TiNiGeSi (Pm), -0.8% biaxial strain in the (001) plane
functional: DFT-PBE
density of states within about 0.2 eV of the Fermi energy: 0.594 states/eV per atom
strain energy per atom: 0.997 meV atom⁻¹
average in-plane stress (tensile positive): -1.400 GPa

InAlAsBi (P3m1), on the lattice of InAlAsSb
functional: DFT-PBE
density of states within about 0.2 eV of the Fermi energy: 0.165 states/eV per atom
average band velocity magnitude at E<sub>F</sub>: 3.292 10⁵ m/s

SnZnO2 (R-3m), at 12 GPa
functional: DFT (LDA)
density of states within about 0.2 eV of the Fermi energy: 0.132 states/eV per atom

CuSnZn<sub>2</sub>O<sub>4</sub> (C2/m), +1.5% biaxial strain in the (001) plane
functional: DFT-PBE
density of states within about 0.2 eV of the Fermi energy: 0.209 states/eV per atom
strain energy per atom: 2.129 meV atom⁻¹
average in-plane stress (tensile positive): 1.865 GPa